First-principles data

When the (311) gamma′-AlPt$_3$ surface (4.7 Å film) is calculated with r²SCAN, the mean NN distance is 2.441 Å, the film thickness measured between the outermost atomic centers is 3.018 Å and the shortest nearest-neighbor distance is 2.377 Å.
We ran r²SCAN on the (001) PtGeTe surface [P2$_1$3, No. 198] (15.6 Å film) and found that its mean NN distance is 2.532 Å, its film thickness measured between the outermost atomic centers is 14.27 Å and its shortest nearest-neighbor distance is 2.385 Å.
When the (10$\bar{1}$1) strontium titanate surface [R$\bar{3}$, No. 148] (4.4 Å film) is calculated with HSE, the mean NN distance is 1.927 Å, the film thickness measured between the outermost atomic centers is 4.082 Å and the shortest nearest-neighbor distance is 1.733 Å.
We ran GGA-PBEsol on the (001) FeRbS$_2$ surface [C2/c, No. 15] (9.5 Å film) and found that its mean NN distance is 2.402 Å, its film thickness measured between the outermost atomic centers is 9.285 Å and its shortest nearest-neighbor distance is 2.054 Å.
When the (10$\bar{1}$0) PtZrSi surface [P$\bar{6}$2m, No. 189] (9.5 Å film) is calculated with r²SCAN, the mean NN distance is 2.537 Å, the film thickness measured between the outermost atomic centers is 7.953 Å and the shortest nearest-neighbor distance is 2.353 Å.
We ran r²SCAN on the (100) Ni$_2$PtFe surface [I$\bar{4}$m2, No. 119] (3.6 Å film) and found that its mean NN distance is 2.445 Å, its film thickness measured between the outermost atomic centers is 1.984 Å and its shortest nearest-neighbor distance is 2.423 Å.
We ran r²SCAN on the (10-10) surface of Zr2VC [P63/mmc] (11.1 Å film) (remark: doubtful) and found that its mean NN distance is 2.313 Å, its film thickness measured between the outermost atomic centers is 9.700 Å and its shortest nearest-neighbor distance is 2.187 Å.
We ran r2SCAN+D3(BJ) on a sheet of AgBrCl [Cm, No. 8] (3 layers) and found that its mean NN distance is 2.512 Å, its thickness between the outermost atoms is 14.57 Å and its average layer spacing d$_{avg}$ is 5.774 Å.
When the (100) PtTi$_2$ScN surface [I4/mcm, No. 140] (5.7 Å film) is calculated with r²SCAN, the mean NN distance is 2.152 Å, the film thickness measured between the outermost atomic centers is 4.521 Å and the shortest nearest-neighbor distance is 1.955 Å.
We ran r²SCAN on the (100) Sn$_2$NiCu$_2$Au surface [C2/m, No. 12] (19.5 Å film) and found that its mean NN distance is 2.567 Å, its film thickness measured between the outermost atomic centers is 17.33 Å and its shortest nearest-neighbor distance is 2.460 Å.
We ran r²SCAN on the (101) AlRh$_5$Ti$_4$ surface [P4/mmm, No. 123] (5.7 Å film) and found that its mean NN distance is 2.485 Å, its film thickness measured between the outermost atomic centers is 5.178 Å and its shortest nearest-neighbor distance is 2.428 Å.
We ran r2SCAN+D3(BJ) on a sheet of WTaS$_3$Se [Cm, No. 8] (1 layer) and found that its mean NN distance is 2.443 Å, its thickness between the outermost atoms is 3.252 Å, its cell parameter a is 3.291 Å and its unit-cell parameter b is 5.705 Å.
We ran GGA-PBEsol on the (110) Al$_5$Co$_4$Fe surface [P4/mmm, No. 123] (4.0 Å film) and found that its mean NN distance is 2.431 Å, its film thickness measured between the outermost atomic centers is 2.439 Å and its shortest nearest-neighbor distance is 2.407 Å.
When a sheet of 1T'-tungsten ditelluride [P2$_1$/m, No. 11] (3 layers) is calculated with r2SCAN+D3(BJ), the mean NN distance is 2.742 Å, the thickness between the outermost atoms is 18.43 Å and the average layer spacing d$_{avg}$ is 7.141 Å.
We ran r²SCAN on the (001) surface of NiSbTe [P213] (12.5 Å film) and found that its mean NN distance is 2.562 Å, its film thickness measured between the outermost atomic centers is 11.17 Å and its shortest nearest-neighbor distance is 2.524 Å.
We ran r²SCAN on the (110) Ag$_2$RuSc$_3$ surface [P4/mmm, No. 123] (4.6 Å film) and found that its mean NN distance is 2.689 Å, its film thickness measured between the outermost atomic centers is 2.329 Å and its shortest nearest-neighbor distance is 2.584 Å.
We ran GGA-PBEsol on a (010) film of Al$_2$GaN$_3$ (about 14 Å thick ({110} on the underlying cubic axes), with In for the outermost Al) and found that its mean NN distance is 1.890 Å, its thickness between the outermost atoms is 12.70 Å and its substituent–host nearest-neighbor distance in the film is 2.037 Å.
When the (001) Pt$_{12}$W surface [Im$\bar{3}$, No. 204] (3.7 Å film) is calculated with r²SCAN, the mean NN distance is 2.583 Å, the film thickness measured between the outermost atomic centers is 2.595 Å and the shortest nearest-neighbor distance is 2.535 Å.
When the (11$\bar{2}$0) AlB2-type molybdenum diboride surface (6.0 Å film) is calculated with r²SCAN, the mean NN distance is 1.931 Å, the film thickness measured between the outermost atomic centers is 4.638 Å and the shortest nearest-neighbor distance is 1.682 Å.
When the (100) AlPt$_2$CaGe surface [P4/nmm, No. 129] (4.1 Å film) is calculated with r²SCAN, the mean NN distance is 2.520 Å, the film thickness measured between the outermost atomic centers is 2.770 Å and the shortest nearest-neighbor distance is 2.423 Å.
We ran r²SCAN on the (010) AlCu$_2$Co surface [C2/m, No. 12] (8.1 Å film) and found that its mean NN distance is 2.430 Å, its film thickness measured between the outermost atomic centers is 6.733 Å and its shortest nearest-neighbor distance is 2.418 Å.
When the (100) AlScGe surface [C2/m, No. 12] (16.4 Å film) is calculated with r²SCAN, the mean NN distance is 2.649 Å, the film thickness measured between the outermost atomic centers is 14.89 Å and the shortest nearest-neighbor distance is 2.556 Å.
We ran r²SCAN on the (11$\bar{2}$0) ordered W$_{0.5}$Mo$_{0.5}$SiC$_2$ surface [P3m1, No. 156] (7.7 Å film) and found that its mean NN distance is 1.882 Å, its film thickness measured between the outermost atomic centers is 6.632 Å and its shortest nearest-neighbor distance is 1.761 Å.
We ran r²SCAN on the (001) PtLaGe$_2$ surface [Cmcm, No. 63] (6.6 Å film) and found that its mean NN distance is 2.659 Å, its film thickness measured between the outermost atomic centers is 4.684 Å and its shortest nearest-neighbor distance is 2.449 Å.
When the (11$\bar{2}$0) In$_2$Sc$_2$S surface [R$\bar{3}$m, No. 166] (5.2 Å film) is calculated with r²SCAN, the mean NN distance is 2.643 Å, the film thickness measured between the outermost atomic centers is 3.974 Å and the shortest nearest-neighbor distance is 2.496 Å.
We ran HSE on the (101) ZnAcAsO surface [P4/nmm, No. 129] (7.6 Å film) and found that its mean NN distance is 2.417 Å, its film thickness measured between the outermost atomic centers is 6.432 Å and its shortest nearest-neighbor distance is 2.302 Å.
When a (100)-oriented surface of orthorhombic ZnSrBaP2 [Cmc21, No. 36] (film 8.5 angstroms in thickness) is calculated with r²SCAN, the mean NN distance is 2.612 Å, the film thickness measured between the outermost atomic centers is 6.635 Å and the shortest nearest-neighbor distance is 2.316 Å.
We ran r²SCAN on the (110) Ni$_2$Ti$_3$ surface [P4/mmm, No. 123] (4.2 Å film) and found that its mean NN distance is 2.407 Å, its film thickness measured between the outermost atomic centers is 2.260 Å and its shortest nearest-neighbor distance is 2.365 Å.
We ran r²SCAN on the (100) IrCs$_2$ClBr$_5$ surface [I4mm, No. 107] (7.4 Å film) and found that its mean NN distance is 2.705 Å, its film thickness measured between the outermost atomic centers is 7.062 Å and its shortest nearest-neighbor distance is 2.350 Å.
When the (11$\bar{2}$0) BiIn$_2$NiPd surface [P3m1, No. 156] (4.5 Å film) is calculated with r²SCAN, the mean NN distance is 2.633 Å, the film thickness measured between the outermost atomic centers is 3.485 Å and the shortest nearest-neighbor distance is 2.597 Å.
When the (100) surface of InAl4Sb5 [I-4] (14.8 Å film) is calculated with GGA-PBEsol, the mean NN distance is 2.695 Å, the film thickness measured between the outermost atomic centers is 13.73 Å and the shortest nearest-neighbor distance is 2.636 Å.
We ran HSE06+D3 on a sheet of beta-copper(I) iodide [P$\bar{3}$m1, No. 164] (3 layers) and found that its mean NN distance is 2.624 Å, its thickness between the outermost atoms is 18.40 Å and its average layer spacing d$_{avg}$ is 7.319 Å.